DFT results

Crystal & Case & Functional & Remark & Result \\
\hline
low-density a-InGaZnO$_{4}$ (ρ = 5.53 g/cm³) & O atom (neighbours Ga at 1.81 Å (which has 4 O), Ga at 1.83 Å (4 O), In at 2.18 Å (6 O)), pristine, quenched model 5, 1 eV broadening, energies calibrated against the measured ZnO peak & r²SCAN with half a core hole & not checked against measurements; a learned potential made the glass & peak cross-section of the O K-edge absorption (1st of 3 peaks) 0.75 Mb; peak cross-section of the O K-edge absorption (2nd of 3 peaks) 1.16 Mb; peak cross-section of the O K-edge absorption (3rd of 3 peaks) 0.45 Mb \\
amorphous In-Ga-Zn oxide (In:Ga:Zn = 3:2:1) & O atom (neighbours Ga at 1.96 Å (which has 5 O), In at 2.02 Å (5 O), In at 2.09 Å (6 O)), defect-free, quenched sample 1, 1 eV broadening, energy scale calibrated to ZnO's measured peak & r²SCAN with half a core hole & not checked against measurements; a learned potential made the glass & peak cross-section of the O K-edge absorption (1st of 3 peaks) 0.72 Mb; peak cross-section of the O K-edge absorption (2nd of 3 peaks) 0.81 Mb; peak cross-section of the O K-edge absorption (3rd of 3 peaks) 0.95 Mb \\
amorphous In-Ga-Zn oxide (In:Ga:Zn = 2:1:3) & O atom (neighbours Ga at 1.82 Å (which has 4 O), Zn at 1.97 Å (4 O), In at 2.19 Å (5 O)), defect-free, quenched sample 4, 1 eV broadening, energy scale calibrated to ZnO's measured peak & r²SCAN with half a core hole & not checked against measurements; a learned potential made the glass & peak cross-section of the O K-edge absorption (1st of 4 peaks) 0.92 Mb; peak cross-section of the O K-edge absorption (2nd of 4 peaks) 0.90 Mb; peak cross-section of the O K-edge absorption (3rd of 4 peaks) 0.85 Mb; peak cross-section of the O K-edge absorption (4th of 4 peaks) 0.82 Mb \\